the transfer of one hydrogen atom from HCHO* to the surface, leaving HCO*, on Rh(111) initially covered with 1.9 EtCp groups/nm² (slab area 1.57 × 10⁻¹⁴ cm² per cell) was studied in harmonic transition-state theory on optB88-vdW//rev-vdW-DF2 (remark: the same calculation in rev-vdW-DF2 missed its lab check on clean surfaces' barriers), where its log10 k$_{fwd}$ (s⁻¹) at 200 °C equals 11.8, its log10 k$_{fwd}$ (s⁻¹) at 300 °C equals 12.0, its log10 k$_{fwd}$ (s⁻¹) at 400 °C equals 12.2 and its log10(k$_{rev}$/s⁻¹) at 300 °C, per site at unit coverages equals 6.4.
the dissociation of adsorbed HCOOH into adsorbed COOH and H on Cl-precovered Mo(321) (7.2 Cl atoms per nm²) (slab area 1.11 × 10⁻¹⁴ cm² per cell) was studied in harmonic transition-state theory on rev-vdW-DF2 (remark: this method missed its lab check on clean surfaces' barriers; the layer rearranges into a higher form than its reference, and a lower one may exist; the barrier may be too high, as the path starts above the reactants' lowest state), where its log10 k$_{fwd}$ (s⁻¹) at 200 °C equals 7.4, its log10 k$_{fwd}$ (s⁻¹) at 300 °C equals 8.3 and its log10 k$_{fwd}$ (s⁻¹) at 400 °C equals 9.0.
Within harmonic transition-state theory on RPBE//rev-vdW-DF2, CH$_{3}$OH* dissociation into CH$_{3}$* and OH* on F-precovered Ru(0001) (11.8 F/nm²) (slab area 1.02 × 10⁻¹⁴ cm² per cell) is found to have a log10 k$_{fwd}$ (s⁻¹) at 200 °C of -15.7, a log10 k$_{fwd}$ (s⁻¹) at 300 °C of -10.7, a log10 k$_{fwd}$ (s⁻¹) at 400 °C of -7.2, a log10(k$_{rev}$/s⁻¹) at 300 °C, per site at unit coverages of 2.6 and a log10 γ (reaction probability per gas-phase collision with the surface, no blocking by the layer, 300 °C) of -23.7.
the reaction Ni(acac)2* → Ni(acac)* + acac* on Al-terminated Ni2Al3(10-11) (acac: acetylacetonate) was studied in harmonic transition-state theory on rev-vdW-DF2 (remark: this method missed its lab check on barriers), where its log10 k$_{fwd}$ (s⁻¹) at 200 °C equals 10.7, its log10 k$_{fwd}$ (s⁻¹) at 300 °C equals 11.0, its log10 k$_{fwd}$ (s⁻¹) at 400 °C equals 11.2, its log10(k$_{rev}$/s⁻¹) at 300 °C, per site at unit coverages equals -0.4 and its base-10 logarithm of the reactive sticking coefficient at 300 °C equals 0.0.
the reaction Ni(iPr-amd)* → Ni(CH3CH(CH3)NC(CH3)NC(CH3)CH3)* + H* on Al-terminated NiAl(100) (iPr-amd: N,N'-diisopropylacetamidinate) was studied in harmonic transition-state theory on RPBE//rev-vdW-DF2 (remark: the barrier may be too low, as DFT didn't follow the whole path), where its log10 k$_{fwd}$ (s⁻¹) at 200 °C equals 6.8, its log10 k$_{fwd}$ (s⁻¹) at 300 °C equals 7.9, its log10 k$_{fwd}$ (s⁻¹) at 400 °C equals 8.7 and its log10(k$_{rev}$/s⁻¹) at 300 °C, per site at unit coverages equals 0.8.
the dissociation of adsorbed SiIOCH(CH$_{3}$)$_{2}$ into adsorbed CH$_{3}$CH(CH$_{3}$)O and SiI on Si-terminated C49 TiSi$_{2}$(021) (lattice parameters a < c < b) was studied in harmonic transition-state theory on optB88-vdW//rev-vdW-DF2 (remark: the same calculation in rev-vdW-DF2 missed its lab check on barriers), where its log10 k$_{fwd}$ (s⁻¹) at 200 °C equals 8.2, its log10 k$_{fwd}$ (s⁻¹) at 300 °C equals 8.9, its log10 k$_{fwd}$ (s⁻¹) at 400 °C equals 9.4 and its log10(k$_{rev}$/s⁻¹) at 300 °C, per site at unit coverages equals 3.6.
Within harmonic transition-state theory on r2SCAN+rVV10//rev-vdW-DF2, the reaction Al(C2H5)(dmap)* → Al(C2H5)* + dmap* on Al/Cu-terminated θ-CuAl2(101) (dmap: 1-dimethylamino-2-propoxide) (remark: the same calculation in rev-vdW-DF2 missed its lab check on barriers) is found to have a log10 k$_{fwd}$ (s⁻¹) at 200 °C of -2.4, a log10 k$_{fwd}$ (s⁻¹) at 300 °C of 0.4, a log10 k$_{fwd}$ (s⁻¹) at 400 °C of 2.5 and a log10(k$_{rev}$/s⁻¹) at 300 °C, per site at unit coverages of 4.7.
the reaction ZrCpCl* → Zr(Cp)* + Cl* on Al-terminated D023-ZrAl3(110) was studied in harmonic transition-state theory on r2SCAN+rVV10//rev-vdW-DF2 (remark: the same calculation in rev-vdW-DF2 missed its lab check on barriers), where its log10 k$_{fwd}$ (s⁻¹) at 200 °C equals 6.5, its log10 k$_{fwd}$ (s⁻¹) at 300 °C equals 7.7, its log10 k$_{fwd}$ (s⁻¹) at 400 °C equals 8.5 and its log10(k$_{rev}$/s⁻¹) at 300 °C, per site at unit coverages equals 6.8.